Simulation summary

crystal	symmetry	system	method	remark	result
cubic perovskite barium titanate	-	[001], [110] shear strain component = +5.4%	WC	doubtful	reciprocal of the direction-averaged inverse hole effective mass 1.191 m0
Cs2Tl2Br3Cl3	Fmm2	+0.8% uniaxial strain along [010]	r2SCAN	doubtful	reciprocal of the direction-averaged inverse hole effective mass 0.559 m0
Li2HfWO6	R3, no. 146	-4.5% strain along [0001], no Poisson relaxation	PW91	doubtful	reciprocal of the direction-averaged inverse hole effective mass 3.247 m0
GeSi2N4	Cc, no. 9	+0.5% uniaxial deformation along [010]	LDA	doubtful	reciprocal of the direction-averaged inverse hole effective mass 1.348 m0
antimony sulfoiodide	Pnma, no. 62	[010], [100] shear strain component = +4.5%	r²SCAN+rVV10	-	reciprocal of the direction-averaged inverse hole effective mass 0.488 m0
InB2N2P	P3m1, no. 156	-	LDA	-	reciprocal of the direction-averaged inverse hole effective mass 0.353 m0
HfSnS2Se2	P3m1, no. 156	under biaxial strain of -1.5% in the (0001) plane	PBE+D3(BJ)	-	reciprocal of the direction-averaged inverse hole effective mass 0.340 m0; strain energy per atom 5.073 meV per atom; direction-averaged in-plane stress σip (positive for tension) -2.305 GPa
sodium indate	R-3m, no. 166	under biaxial strain of +2.4% in the (0001) plane	GLLB-SC	doubtful	reciprocal of the direction-averaged inverse hole effective mass 2.107 m0
BaPbTi2O6	I4mm, no. 107	under biaxial strain of +1.6% in the (001) plane	PBEsol	doubtful	reciprocal of the direction-averaged inverse hole effective mass 0.941 m0
AuBiCl4	Cmmm	-	PBE+D3(BJ)	doubtful	reciprocal of the direction-averaged inverse hole effective mass 1.337 m0
Ge2TeSe	-	isolated sheet, uniaxial strain of +2% parallel to the shortest primitive vector, no Poisson relaxation	PBE	-	reciprocal of the direction-averaged inverse hole effective mass 0.324 m0; strain energy per atom 2.245 meV per atom; uniaxial membrane stress (negative in compression) 0.851 N/m
Mo4S3Te5	Pm, no. 6	-	LDA	-	reciprocal of the direction-averaged inverse hole effective mass 2.230 m0
Ge5Si7	Cm, no. 8	-	GFN1-xTB (tight binding)	doubtful: the gap is so narrow that the bands may be inverted	reciprocal of the direction-averaged inverse hole effective mass 0.239 m0
ScGe2SbS5	P3m1, no. 156	-	LDA	-	reciprocal of the direction-averaged inverse hole effective mass 1.086 m0; G_Hill 36.22 GPa; E_VRH 89.67 GPa; elastic modulus C11 122.2 GPa; elastic modulus C12 34.67 GPa
Be3Zn3S4Se2	Cm, no. 8	+0.5% uniaxial deformation along [001]	PBE	-	reciprocal of the direction-averaged inverse hole effective mass 0.426 m0; strain energy per atom 0.139 meV per atom; applied uniaxial stress (σ > 0 for tension) 0.575 GPa
W4SeS7	Cm, no. 8	under biaxial strain of -1.2% in the (100) plane	GFN1-xTB (tight binding)	-	reciprocal of the direction-averaged inverse hole effective mass 1.145 m0
Ge2SiN4	P21/m, no. 11	-	PBE+D3(BJ)	-	reciprocal of the direction-averaged inverse hole effective mass 1.350 m0
La2LuScO6	P-6m2	-	PBEsol	-	reciprocal of the direction-averaged inverse hole effective mass 2.249 m0; G_Hill 60.94 GPa; E_VRH 160.2 GPa; elastic modulus C11 226.4 GPa; elastic modulus C12 121.4 GPa
Sb2SSeI2	P21/m	-2.4% uniaxial strain along [001], other dimensions held	PBE+D3(BJ)	doubtful	reciprocal of the direction-averaged inverse hole effective mass 0.942 m0
InGa3O6	Cm	at 12 GPa	PBE	doubtful	reciprocal of the direction-averaged inverse hole effective mass 0.908 m0
YPb2TaO6	Amm2, no. 38	+3% uniaxial deformation along [010]	PW91	-	reciprocal of the direction-averaged inverse hole effective mass 0.753 m0; strain energy per atom 4.833 meV per atom; applied uniaxial stress (σ > 0 for tension) 3.189 GPa
Sc5InN6	P2/m, no. 10	-	PBE	-	reciprocal of the direction-averaged inverse hole effective mass 0.434 m0
ScInN2	P3m1	-	PBEsol	doubtful	reciprocal of the direction-averaged inverse hole effective mass 0.580 m0
VNi2AlO6	R3, no. 146	-	BLYP	doubtful	reciprocal of the direction-averaged inverse hole effective mass 2.081 m0